DFT results

## ZnGeN2 in Pmc21
r2SCAN results
magnetic moment per atom: 0.0 μB/atom

## Fe2TiO4 in C2/m
HSE06 results
remark: the magnetic order is undecided
magnetic moment per atom: 1.1 μB/atom
measured: Fe2TiO4 (ulvöspinel, Fd-3m): saturation moment per atom 0.029 μB (in a saturating field, approximate; weak net moment of a nominal antiferromagnet)

## KBaHgSb in P4/nmm, tetragonal
r2SCAN results
magnetic moment per atom: 0.0 μB/atom

## CoAlB4 in Cmmm, orthorhombic
r2SCAN results
remark: the magnetic order is undecided
magnetic moment per atom: 0.0 μB/atom

## LaHfO2(AsO4) in P2_1/c, monoclinic
r2SCAN+rVV10 results
magnetic moment per atom: 0.0 μB/atom

## Mn4Ni9Al3B2 in R-3m, rhombohedral
r2SCAN results
magnetic moment per atom: 0.0 μB/atom

## CuHg3AlO5 in P2_1/c, monoclinic
r2SCAN+rVV10 results
magnetic moment per atom: 0.0 μB/atom

## Sr2ZrSe4 in Pnma, orthorhombic
r2SCAN results
magnetic moment per atom: 0.0 μB/atom